Simulation summary

Crystal, Symmetry, System, Functional, Remark, Result
Fe3Al2, Fdd2, -, DFT-PBEsol, -, electronic density of states near the Fermi level (within about 0.2 eV) 0.776 states/eV per atom; spin polarization near E_F -36.70 %; largest local magnetic moment (spin contribution) 2.085 Bohr magnetons
Cu2Ir3, "R-3m, #166", "(10-11) slab, 4.6 Å slab", BLYP, "doubtful: the cells may differ in a second way, such as a distortion that only some of them made, so their differences needn't come from the stated change", electronic density of states near the Fermi level (within about 0.2 eV) 1.377 states/eV per atom
CuMnZr2, "P4/mmm, #123", "(110) slab, 9.0 Å slab", TASK, -, electronic density of states near the Fermi level (within about 0.2 eV) 0.849 states/eV per atom
InRu4Hf5, "P4/mmm, #123", "(110) slab, 9.0 Å slab", SCAN+rVV10, -, electronic density of states near the Fermi level (within about 0.2 eV) 0.626 states/eV per atom
HfNbCSn, -, "(10-10) film, about 8 Å thick", DFT (r2SCAN), -, electronic density of states near the Fermi level (within about 0.2 eV) 0.635 states/eV per atom
VRh, P4/mmm, -, WC, -, electronic density of states near the Fermi level (within about 0.2 eV) 1.089 states/eV per atom; mean magnitude of the group velocity on the Fermi surface 4.401 10⁵ m/s
V2MoSi, Ama2, -, r2SCAN+D3(BJ), -, electronic density of states near the Fermi level (within about 0.2 eV) 0.699 states/eV per atom
Rh3Mg2Ge2, "R-3m, #166", "(10-11) slab, 3.6 Å slab", WC, -, electronic density of states near the Fermi level (within about 0.2 eV) 0.716 states/eV per atom